Task: estimate the r²SCAN result for calcium zirconium oxide (R3c).
Answer: powder d 2.88 pm/V, largest d with pump and harmonic polarised alike 6.14 pm/V and Miller ratio 0.093 pm/V